Calculated properties

BaB2Se4 (#66) by DFT-HSE06 => calculated direct gap Eg^dir 2.67 eV, bandgap calculated with spin–orbit coupling (SOC) 2.39 eV, calculated smallest direct gap including spin–orbit coupling (SOC) 2.66 eV
RuZn3 (Pm-3m) by DFT-r2SCAN => bare conduction-electron plasma energy Ep 4.86 eV, lowest-energy plasmon 15.28 eV, solar absorptivity of the opaque material 48 %, VLT (10 nm film) 41 %, average interband contribution to Im(ε) in the 800–2500 nm range 24